Computed values

AlB$_3$As$_4$ [R3m, #160] / r2SCAN / calculated smallest direct gap: 1.123 eV
Zr$_4$PtAu [P4/mmm, #123] / rev-vdW-DF2 / density of states within about 0.4 eV of the Fermi level: 0.679 states/eV per atom
KMnSe$_2$ [I$\bar{4}$m2, #119] / optB88-vdW / volume: 26.2 Å³ per atom
MgScZn$_4$ [Pmmm, #47] / PBEsol / volume: 16.5 Å³ per atom